Computed values

| Compound | Space group | System | Functional | Remark | Surface energy [J/m2] |
|---|---|---|---|---|---|
| LiMg₆CoTa₄O₁₈ (10-14) | No. 143 | ISPIN = 1 | r2SCAN+rVV10 | may be polar | 1.89 |
| Cs₄Te₃O₉ (110) | No. 5 | - | r2SCAN meta-GGA | - | 0.16 |
| Mg₄Cd₃ZnTe₈ (103) | No. 81 | - | r2SCAN+rVV10 | - | 0.53 |
| Ca3SbO | Pm-3m | (110) surface | r2SCAN meta-GGA | - | 0.37 |
| Sc3Ni2In3 | P-62m | (10-10) surface, no spin | r2SCAN meta-GGA | - | 1.28 |
| Mn₄FeAs₄ (120) | No. 87 | - | r2SCAN meta-GGA | - | 0.57 |
| ZrNbAl₆ (112) | No. 123 | - | r2SCAN meta-GGA | - | 1.68 |
| Hf₄GaSnC₂ (20-21) | No. 187 | - | DFT (PBEsol) | - | 2.08 |
| Tc₅Si₃ (001) | No. 140 | - | DFT (PBEsol) | - | 2.43 |
| RuB₃ (10-11) | No. 187 | - | r2SCAN meta-GGA | - | 2.18 |
| TiAl4 | I4/m | (121) surface | r2SCAN meta-GGA | - | 1.19 |
| GaAlSb2 | R3m | (11-20) surface | r2SCAN+rVV10 | - | 0.73 |
| Ba₂Re₂O₉ (001) | No. 129 | - | DFT (PBEsol) | - | 0.36 |
| Mg₂HgCdS₄ (001) | No. 25 | - | r2SCAN meta-GGA | - | 0.48 |
| thallium bismuth selenide (10-14) | No. 166 | - | r2SCAN+rVV10 | - | 0.38 |
| ScZrTc4 | P63mc | (0001) surface | r2SCAN meta-GGA | - | 2.53 |